First-principles data

compound	symmetry	theory	result	measured
HgF2	Fm-3m	r2SCAN+rVV10	density 9.40 g/cm³; cohesive energy 2.46 eV/atom	cohesive energy 2.25 eV per atom (heats of formation)
CrGa4	Im-3m	r2SCAN+rVV10	density 6.32 g/cm³; energy above competing phases -50 meV/atom; cohesive energy 3.28 eV/atom; states at Fermi level 0.08 per eV per atom	-
ThAl3	P63/mmc	DFT-r2SCAN	density 6.13 g/cm³; energy above competing phases -37 meV/atom; cohesive energy 4.61 eV/atom; states at Fermi level 0.53 per eV per atom	density 6.14 g/cm³ (hexagonal, powder, experimental density; X-ray density is identical)
CsLuO2	P6_3/mmc, No. 194	r2SCAN+rVV10	density 8.12 g/cm³; energy above competing phases -18 meV/atom; cohesive energy 5.72 eV/atom	CsLuO2 (phase not stated): density 7.8 g/cm³
LiBaBi	P6_3/mmc, No. 194	r2SCAN+rVV10	density 5.92 g/cm³; energy above competing phases -70 meV/atom; cohesive energy 3.17 eV/atom	-
Ba3Sc2O5I2	I4/mmm, No. 139	DFT-r2SCAN	density 5.28 g/cm³; energy above competing phases 16 meV/atom; cohesive energy 5.69 eV/atom	-
HgAl2O(BO3)2	R32	r2SCAN+rVV10	density 4.13 g/cm³; energy above competing phases 82 meV/atom; cohesive energy 5.90 eV/atom	-
SmNi2As2	I4/mmm, No. 139	DFT-r2SCAN	density 8.52 g/cm³; energy above competing phases 23 meV/atom; states at Fermi level 0.35 per eV per atom	-